* amorphous HfO2 bearing 6.7 OH groups per square nanometer, N atom (in C8H25N4Zr; bonded to 2 C and Zr, and to Hf of the surface) of reacted Zr(NMe2)4 (turned into C8H25N4Zr (with H from the slab, on Hf and O)), at a coverage of 0.84/nm²: HSE06 ΔSCF on r2SCAN+rVV10 geometries (remark: its lab check passed, but had no case like this; one small patch, and a learned potential made the glass; other products may be lower) EB(N 1s) (adsorbate-free surface E_vac = 0, calibrated to one experimental line) 402.55 eV
* Cl-terminated Si(100)-(2×1) (one Cl per dimer atom), N atom (in C2H6N; bonded to 2 C, and to Si of the surface; N-C 1.48 to 1.49 Å, N-surface Si 1.82 Å) of reacted Sn(NMe2)4 (split into C4H12Cl2N2Sn (with Cl2 from the slab, with no bond to the surface) and 2 × C2H6N (on Si)), at a coverage of 0.85/nm²: PBEsol ΔSCF on r2SCAN+rVV10 geometries (remark: its lab check passed, but had no case like this; other products may be lower) EB(N 1s) (adsorbate-free surface E_vac = 0, calibrated to one experimental line) 404.16 eV
* amorphous Al2O3 bearing 7.2 OH groups per square nanometer, N atom (bonded to H and 2 C) of intact adsorbed imidazole, at a coverage of 0.90/nm²: r2SCAN ΔSCF on r2SCAN+rVV10 geometries (remark: one small patch, and a learned potential made the glass; the surface is metastable, as it has a lower form) EB(N 1s) (adsorbate-free surface E_vac = 0, calibrated to one experimental line) 407.42 eV
* bare Cu(111), N atom (bonded to H, N and C) of intact adsorbed benzotriazole, coverage 1.14 per nm²: PBEsol ΔSCF on r2SCAN+rVV10 geometries (remark: its lab check passed, but had no case like this) N 1s XPS peak position on a Fermi-referenced binding-energy scale calibrated with one measured line 401.06 eV
* AlN(10-10) fully covered with Al-NH2 and N-H groups (one NH2 per top Al, one H per top N), N atom (in C9H24HfN3; bonded to 2 C and Hf; one of 3 alike) of the adsorbed product of the step N-H* + Hf(NEtMe)4 → N-Hf(NEtMe)3* + HNEtMe, at a coverage of 1.08/nm²: r2SCAN ΔSCF on r2SCAN+rVV10 geometries (remark: its lab check passed, but had no case like this; the product may have lower forms) EB(N 1s) (adsorbate-free surface E_vac = 0, calibrated to one experimental line) 401.23 eV, N 1s binding energy shift relative to the substrate peak 0.36 eV, initial-state contribution to the N 1s core-level shift relative to the substrate peak -0.01 eV, core-hole screening contribution to the N 1s BE shift relative to the substrate signal 0.37 eV
* adsorbate-free W(110), N atom (bonded to 3 Si, and to W of the surface) of intact adsorbed trisilylamine, at a coverage of 0.88/nm²: RPBE ΔSCF on r2SCAN+rVV10 geometries (remark: its lab check passed, but had no case like this; partly dissociated, with a bond stretched by over 18%; at best metastable, as a reacted form is lower) N 1s XPS peak position on a Fermi-referenced binding-energy scale calibrated with one measured line 397.43 eV
* (111) face of TiN with a full O adlayer, one-third H-capped, occupying the positions of the missing next N layer, N atom (in C6H20N3Sn, which has no bond to the surface; bonded to H, 2 C and Sn; donating an H bond to O; one of 2 alike) of reacted Sn(NMe2)4 (split into C6H20N3Sn (with H2 from the slab, with no bond to the surface) and C2H7N (with H from the slab, with no bond to the surface)), at a coverage of 1.08/nm²: RPBE ΔSCF on r2SCAN+rVV10 geometries (remark: its lab check passed, but had no case like this; an idealized termination; other products may be lower; the hole is probably overscreened in this small cell) N 1s XPS peak position on a Fermi-referenced binding-energy scale calibrated with one measured line 400.44 eV, N 1s binding energy shift relative to the substrate peak 3.22 eV
* (0001)-oriented β-Si3N4 with surface concentrations of 6.0 × 10¹⁴ NH2/cm² and 6.0 × 10¹⁴ NH/cm², N atom (in C3H12HfN3; bonded to 2 C and Hf) of the adsorbed product of the step N-Hf(NH2)(NEtMe)2* + NH3 → N-Hf(NH2)2(NEtMe)* + HNEtMe (earlier: Hf(NEtMe)4 binds at N-H and loses NEtMe as HNEtMe, then NH3 replaces the grafted group's NEtMe with NH2, releasing HNEtMe), at a coverage of 0.67/nm²: PBEsol ΔSCF on r2SCAN+rVV10 geometries (remark: its lab check passed, but had no case like this; the product may have lower forms) EB(N 1s) (adsorbate-free surface E_vac = 0, calibrated to one experimental line) 401.63 eV, N 1s binding energy shift relative to the substrate peak 1.07 eV
* amorphous SiO2 with 4.1 OH per nm², N atom (in C6H16N, which has no bond to the surface; bonded to H and 3 C; donating an H bond to O) of reacted NEt3 (turned into C6H16N (with H from the slab, with no bond to the surface)), coverage 0.69 per nm²: HSE06 ΔSCF on r2SCAN+rVV10 geometries (remark: its lab check passed, but had no case like this; one small patch, and a learned potential made the glass; the surface is metastable, as it has a lower form; other products may be lower) EB(N 1s) (adsorbate-free surface E_vac = 0, calibrated to one experimental line) 407.07 eV
* O-precovered Ru(0001) (0.25 ML, hcp sites, 2×2), N atom (bonded to 2 C and Si, and to Ru of the surface) of intact adsorbed SiH3(NMe2), at a coverage of 0.99/nm²: r2SCAN ΔSCF on r2SCAN+rVV10 geometries (remark: its lab check passed, but had no case like this; at best metastable, as a reacted form is lower) N 1s XPS peak position on a Fermi-referenced binding-energy scale calibrated with one measured line 399.07 eV
* stack of HfO2 (monoclinic, (010) orientation) between TiN(001) electrodes with its oxygen content raised by 3.7 atoms/nm², added N atom (bonded to 2 Ti at 1.87 to 1.94 Å and 1 Hf at 1.99 Å; 1.7 Å into the monoclinic HfO2(010) from the electrode's outer plane) at interstitial N (1.7 Å into the monoclinic HfO2(010) from the electrode's outer plane) in a stack: r2SCAN ΔSCF (remark: atoms' shifts narrowly missed their lab check; one small model of the interface; includes a wider rearrangement of the stack) Fermi-level-referenced N 1s binding energy (calibrated with one measured line) 395.33 eV, N 1s binding energy shift with respect to the average peak position within the electrode without the defect -1.83 eV
* bare cubic TaN(100), distorted, surface N atom (bonded to 5 Ta, and to Hf of the adsorbate; 0.5 Å below the adsorbate-free surface's top heavy atom) beside intact adsorbed HfCl4, coverage 0.65 per nm²: PBEsol ΔSCF on r2SCAN+rVV10 geometries (remark: its lab check passed, but had no case like this; the thin slab distorts; the surface is metastable, as it has a lower form; the slab is probably too thin, so it may be 0.4 eV off) N 1s XPS peak position on a Fermi-referenced binding-energy scale calibrated with one measured line 398.55 eV, N 1s binding energy shift relative to the substrate peak -0.09 eV
* SiO2 on the basal planes of 4H-SiC, added N atom (bonded to 1 C at 1.28 Å and 1 Si at 1.67 Å with an angle of 126°; 4.2 Å into the 4H-SiC from the interface at the Si face (0001) of 4H-SiC) at a C vacancy with 3 N in place of 3 Si beside it (charge -3; 3.8 Å into the 4H-SiC from the interface at the Si face (0001) of 4H-SiC) in a stack: PBEsol ΔSCF on HSE06 geometries (remark: atoms' shifts narrowly missed their lab check; one small model of the interface; includes a wider rearrangement of the stack; atoms move off their sites) nitrogen 1s photoelectron binding energy Eb below the 4H-SiC valence-band top, calibrated to one experimental reference line 394.64 eV
* bare CoSi2(111), ending in a Si-Co-Si trilayer, N atom (bonded to 2 C and Si, and to Si of the surface) of intact adsorbed SiMe3(NMe2), coverage 0.91 per nm²: r2SCAN ΔSCF on r2SCAN+rVV10 geometries (remark: its lab check passed, but had no case like this) N 1s XPS peak position on a Fermi-referenced binding-energy scale calibrated with one measured line 399.58 eV
* HfO2/N-incorporated SiO2 on (001) silicon, N atom (bonded to 2 Si at 1.68 to 1.70 Å and 1 Hf at 2.13 Å; 0.5 Å into the amorphous SiO2 from the SiO2/HfO2 interface nearest the channel's lower face) in a stack: r2SCAN ΔSCF on HSE06 geometries (remark: atoms' shifts narrowly missed their lab check; one small model of the interface) N 1s BE (vs. Si VBM, calibrated to one measured peak) 396.65 eV
* gaseous N,N'-diisopropylformamidine (HiPr-fmd), N atom (bonded to 2 C), isolated molecule: r2SCAN ΔSCF on r2SCAN+rVV10 geometries N 1s binding energy (referenced to the vacuum level, calibrated to one measured line) 403.06 eV, N 1s BE shift from N with 3 bonded H neighbors in NH3 vapor -2.46 eV, initial-state N 1s chemical shift referenced to N bonded to 3 H atoms in the free NH3 molecule -0.53 eV, electronic relaxation part of the nitrogen 1s XPS shift, referenced to N attached to 3 H in NH3 vapour -1.93 eV
* gaseous tetrakis(dimethylamino)silane (Si(NMe2)4), N atom (bonded to 2 C and Si; one of 4 alike), molecule in isolation: HSE06 ΔSCF on r2SCAN+rVV10 geometries N 1s binding energy (referenced to the vacuum level, calibrated to one measured line) 403.59 eV, N 1s BE shift from N with 3 bonded H neighbors in NH3 vapor -1.93 eV
* Al2O3-on-GaN heterostructure with (0001) substrate orientation, mean line of the regular N atoms inside the GaN in a stack: PBEsol ΔSCF on HSE06 geometries (remark: one small model of the interface; the glass has partly ordered) binding energy Eb of nitrogen 1s electrons from the top of the GaN valence band, anchored to one experimental line 396.20 eV
* clean (110) surface of NiAl, N atom (bonded to 2 C and Zr, and to Al of the surface; one of 2 alike) of intact adsorbed Zr(NMe2)4, at a coverage of 1.08/nm²: PBEsol ΔSCF on r2SCAN+rVV10 geometries (remark: its lab check passed, but had no case like this) N 1s XPS peak position on a Fermi-referenced binding-energy scale calibrated with one measured line 398.27 eV
* TiSi2(001) (Strukturbericht C54, clean surface), N atom (bonded to 2 H and C, and to Ti of the surface) of intact adsorbed aniline, at a coverage of 0.64/nm²: RPBE ΔSCF on r2SCAN+rVV10 geometries (remark: its lab check passed, but had no case like this; the thin slab distorts; the surface is metastable, as it has a lower form; a bond of the surface opens) N 1s XPS peak position on a Fermi-referenced binding-energy scale calibrated with one measured line 400.85 eV
* gaseous ethylenediamine, N atom (bonded to 2 H and C; N-C 1.46 Å), molecule in isolation: PBEsol ΔSCF on r2SCAN+rVV10 geometries N 1s binding energy (referenced to the vacuum level, calibrated to one measured line) 404.55 eV, N 1s BE shift from N with 3 bonded H neighbors in NH3 vapor -0.97 eV
* amorphous HfO2/amorphous SiO2 stack sandwiched between TiN(001) electrodes with 1.7 additional oxygen atoms/nm², N atom (bonded to 5 Ti at 2.07 to 2.19 Å and 1 La at 2.85 Å; bonded to the added La; in the electrode's outer plane against the amorphous HfO2) at La on Hf's site (2.9 Å into the amorphous HfO2 from the electrode's outer plane) in a stack: r2SCAN ΔSCF (remark: atoms' shifts narrowly missed their lab check; one small model of the interface; includes a wider rearrangement of the stack) Fermi-level-referenced N 1s binding energy (calibrated with one measured line) 396.78 eV, N 1s binding energy shift with respect to the average peak position within the electrode without the defect -0.39 eV
* adsorbate-free Mo(110), N atom (in C2H6N; bonded to 2 C, and to 2 Mo of the surface) of reacted Ta(NMe2)5 (split into C8H24N4Ta (on Mo) and C2H6N (on Mo)), at a coverage of 0.89/nm²: RPBE ΔSCF on r2SCAN+rVV10 geometries (remark: its lab check passed, but had no case like this; other products may be lower) N 1s XPS peak position on a Fermi-referenced binding-energy scale calibrated with one measured line 398.53 eV
* gaseous aminotrimethylsilane (SiMe3(NH2)), N atom (bonded to 2 H and Si), molecule in isolation: HSE06 ΔSCF on r2SCAN+rVV10 geometries N 1s binding energy (referenced to the vacuum level, calibrated to one measured line) 404.09 eV, N 1s BE shift from N with 3 bonded H neighbors in NH3 vapor -1.43 eV